With PBEsol on rescaled r2SCAN geometries, we obtain for Cl trapped at a vacancy of N in Ti2N (space group P42/mnm) (Cl next to 6 Ti, including the vacancy's formation, Cl taken from HCl with release of H2, removed N referred to the pure element) (remark: not checked against measurements) a solution energy E_sol excluding zero-point energy of 4.93 eV and a zero-point-corrected dissolution energy (zero-point term from r²SCAN) of 4.95 eV. With r2SCAN ΔSCF on r2SCAN+rVV10 geometries, we obtain for an O atom (bonded to C and Hf; one of 4 alike) of intact adsorbed Hf(OEt)4 on (101) surface of α-cristobalite SiO2 with a single-silanol density of 4.9 nm⁻² (areal coverage of 0.61 per square nanometer) (remark: not checked against measurements; at best metastable, as a reacted form is lower) a core-level O 1s binding-energy shift (relative to O bonded to C and Hf in gaseous Hf(OEt)4, a mean over 4 such atoms) of -0.05 eV, an initial-state part of the O 1s shift (relative to O bonded to C and Hf in gaseous Hf(OEt)4, a mean over 4 such atoms) of 0.53 eV and a final-state (screening) part of the O 1s shift (relative to O bonded to C and Hf in gaseous Hf(OEt)4, a mean over 4 such atoms) of -0.58 eV. With transition-state theory on r2SCAN+rVV10, we obtain for the reaction Si(SiH3)4(g) + H* → Si(SiH3)3* + SiH4(g) (exchange with a surface group; the two bonds swap partners) at a surface Si atom on H/Si(001)-(2×1) surface (cell area 2.36 nm²) (remark: not checked against measurements) a log10 k for the surface reaction of the adsorbed reactant (k in s⁻¹, 400 °C) of -7.4, a log10 k for the surface reaction of the adsorbed reactant (k in s⁻¹, 600 °C) of -2.9, a log10 k for the surface reaction of the adsorbed reactant (k in s⁻¹, 800 °C) of -0.1 and a log10 k for the surface reaction of the adsorbed reactant (k in s⁻¹, 1000 °C) of 1.9. Calculations on solid Os(C9H5F3N3)2(CO)2 (C9H5F3N3 has SMILES FC(F)(F)c1cc(-c2ccccn2)[n-]n1) (molecular crystal, sp. gr. P2/c, Z_prim = 4, one ordered configuration of the disordered crystal) with rev-vdW-DF2 (remark: this method missed its lab check on differences between like compounds; melting and decomposition are ignored; this method overstates metal-organics' vapor pressures, on average over tenfold; a very soft mode may overstate the entropy and pressure; this functional's sublimation energies depend on the pseudopotentials) yield a log10 vapour pressure (Pa) at 25 °C of -8.7, a log10 vapour pressure (Pa) at 175 °C of 0.3, a log10 vapour pressure (Pa) at 225 °C of 2.0, a log10 vapour pressure (Pa) at 275 °C of 3.4 and an equilibrium sublimation temperature at p = 1 Torr of 502 K. Calculations on Si nitride Si-N scission by HF (SiF3-NHSiH3 cluster, aqueous phase) (1 M etchant, 2 more waters treated explicitly, associative channel) with r2SCAN-D4/SMD//B3LYP-D4 (remark: this method missed its lab check; in ωB97M-V/SMD it lies below a neighboring minimum, so is no barrier from that side) yield a relative free energy of the second transition structure (H transfer) at 25 °C, with the sum of the isolated reactants set to zero of -4.0 kJ/mol. Calculations on a 2-atom Ag cluster on bare RuAl(110) (lowest flat-lying form) with PBEsol yield a d_min(Ag-Ag) in the cluster of 2.86 Å, a closest contact with a surface Ru atom of 2.62 Å, a sum of the Bader charges of the cluster atoms of -0.21 e, a Hirshfeld-partitioned net spin moment on the supported cluster of 0.0 Bohr magnetons and a cluster–support adhesion energy, E_adh (gas-phase cluster fixed in the adsorbed geometry as reference, positive for binding) of 4.15 eV. Calculations on W migration by the interstitial mechanism in Ta5N6 (space group P63/mcm) with r2SCAN (remark: not checked against measurements; the ideal crystal is unstable in this method; a lower path may be missing; may be a little too low, as the path may rely on the cell's periodic images) yield a migration barrier within the (001) plane of 3.99 eV, an upper bound on the migration barrier for three-dimensional diffusion of 6.24 eV and a formation energy of the highest transition state for W migration, referenced to bulk W of 7.54 eV. With PBEsol ΔSCF on r2SCAN+rVV10 geometries, we obtain for a surface Ge atom (bonded to 3 Ge, and to Ti of the adsorbate; 0.3 Å below the adsorbate-free surface's top heavy atom) beside the adsorbed product of the step Ti(NMe2)4 → Ti(NMe2)3* + NMe2* on Ge(100)-p(2×2) (clean, buckled dimers) (areal coverage of 0.78 per square nanometer) (remark: its lab check passed, but had no case like this; a 3p hole stands in for the 3d one; the product may have lower forms) a BE(Ge 3d5/2) relative to E_vac of the surface prior to adsorption (single-line experimental calibration) of 33.54 eV and an EB(Ge 3d5/2) − EB(substrate Ge 3d5/2) of -0.29 eV. With r2SCAN molecular dynamics, we obtain for the recoil ejection of HfF4 from the surface of reconstructed amorphous HfO2 with F (outward-normal kick to the whole HfF4 group incl. shared ligands, 2 Hf-O and 3 F-Hf bonds to the surface, Hf 1.90 Å below the highest atom, 1.19 nm² cell, 0 K, one trajectory, 11.81 eV recoil) (remark: may be off, as the trajectory didn't conserve energy well; a learned potential made the glass) a largest substrate-atom displacement u_max at the instant the emitted HfF4 gets clear of 0.95 Å. With RPBE//r2SCAN+rVV10, we obtain for the reaction 1/2 F2(g) → F(surface) on initially unpassivated copper (100) surface with fluorine adsorbed to an areal density of 11.8 atoms/nm² (1.01 nm² supercell) (remark: r2SCAN+rVV10 missed its lab check; a rebuilt layer, which a real surface needn't reach) a mean differential reaction energy over the range from zero to this coverage of -2.39 eV and an average ΔE of reaction over the coverage range from 7.9 per nm² to the present coverage of -2.03 eV. With r2SCAN, we obtain for Cl-doped amorphous Ga-Zn-O (one Cl_O, Ga:Zn = 2:1) (charge +1, as a chloride ion, with Cl bonded to Ga at 2.22 Å, Zn at 2.54 Å) (remark: a learned potential made the glass) an ω_max of the defect (harmonic, host fixed) of 319 1/cm and a net Bader charge of that chlorine atom of -0.64 e. Calculations on the aqueous cleavage of the Si-C bond of SiF3-CH2Si(OH)3 (a cluster model of SiC or SiCO) by water (3 further explicit waters, in pure water, associative path) with LC-ωPBE-D3(BJ)/SMD//B3LYP-D4 (remark: this method missed its lab check) yield a free energy of the pre-reaction complex with respect to the isolated reactants at 25 °C of 8.8 kJ/mol, a ΔGIM relative to the sum of the isolated reactants (adduct intermediate, T = 25 °C) of 19.6 kJ/mol, a G(TS2) − ΣG(isolated reactants) for Si–C breaking with 2 H transfers at 25 °C of 154.4 kJ/mol and a relative Gibbs energy of the post-reaction complex (25 °C, separated reactants as zero) of -66.8 kJ/mol.